DFT results

Crystal & Space group & Case & experiment & Theory & Remark & Result \\
\hline
hexagonal BaBr₂ & P6̄2m, No. 189 & +3% strain along the [11̄00] axis, no transverse cell relaxation & - & r2SCAN & - & average nearest-neighbor distance 3.340 Å; shortest bond length from Br to its first coordination sphere 3.253 Å; longest Br–X distance (X = first-shell neighbor) 3.960 Å \\
Cs₃AuI₂ & I4/mmm, No. 139 & - & - & HSE06 & - & volume per atom 58 Å³/atom \\
TaGe & I4₁md, No. 109 & - & - & PET-OMat-S (machine-learned potential) & without LO-TO splitting & top zone-centre optical mode 246 cm^-1 \\
Ru₂Si & P6̄2m, No. 189 & - & - & mBEEF & doubtful: it includes the strain energy of another functional's geometry & formation energy from the elements -0.3 eV/atom \\
IrCu & P4/nmm, No. 129 & - & - & PBEsol & - & electron-phonon resistivity at 300 K 14 μΩ cm \\
RbSrRhF₆ & P312, No. 149 & - & - & PET-MAD-S 1.6 (machine-learned potential) & - & wavenumber of the lowest-lying optical phonon at the Brillouin zone centre (negative if imaginary) -66.48 cm^-1 \\
Ti₈Mo₂NiPt & I4/mmm, No. 139 & under biaxial strain of +1.5% in the (100) plane & - & BEEF-vdW & - & DOS within ~0.4 eV of EF 1.365 states/eV per atom; strain-induced change in total energy 3.648 meV atom⁻¹; average in-plane stress (tensile positive) 2.626 GPa \\
VPtTe₄ & P3̄m1, No. 164 & - & - & PBEsol & doubtful: it includes the strain energy of another functional's geometry & formation energy from the elements -0.3 eV/atom \\
Nb₄ZnGeC₂ & P6̄m2, No. 187 & - & - & r2SCAN & - & DOS within ~0.2 eV of EF 0.404 states/eV per atom \\
Mn₅NiSn₂N₂ & I4/mmm, No. 139 & - & - & SevenNet-l3i5 (machine-learned potential) & doubtful: the cell and its end members may not have kept one structure & mixing enthalpy with respect to Pm3̄m Mn₃SnN and Pm3̄m Ni₃SnN -34.20 meV atom⁻¹ \\
LaYGaSn & Amm2 & - & - & HSE06 & without LO-TO splitting & top zone-centre optical mode 177 cm^-1 \\
TiNbC₂ & P6̄m2, No. 187 & - & - & r2SCAN+SOC & - & volume per atom 13 Å³/atom \\
GeO₂ & I4̄m2, No. 119 & - & GeO2 (phase not stated): density = 4.25 g/cm³ & r2SCAN & - & density 3.385 g/cm3; length of lattice vector a 9.017 Å; unit-cell edge length c 5.050 Å \\
MoN & P6₃/mmc, No. 194 & uniaxial strain ∥ [0001]: -0.5% & - & PBEsol & - & DOS within ~0.2 eV of EF 0.376 states/eV per atom; strain-induced change in total energy 0.553 meV atom⁻¹; stress along the uniaxial loading direction (positive for tension) -3.437 GPa \\
Rh₂PtNiAl₄ & R3̄m, No. 166 & - & - & MACE-MPA-0 (machine-learned potential) & doubtful: the cell is unstable against strain in DFT & GH 51.20 GPa; E_VRH 140.9 GPa; elastic tensor component C11 292.2 GPa; elastic tensor component C12 150.0 GPa; elastic tensor component C13 126.3 GPa; elastic tensor component C33 312.7 GPa \\
Cd₄SSeTe₂ & P4̄2m, No. 111 & - & - & PET-MAD-S 1.6 (machine-learned potential) & - & elastic tensor component C44 17.84 GPa; Poisson's ratio from the Hill-averaged bulk and shear moduli 0.368; longitudinal sound velocity vl (polycrystalline) 3.346 km/s; polycrystalline transverse sound velocity 1.528 km/s; ΘD (elastic) 163.2 K \\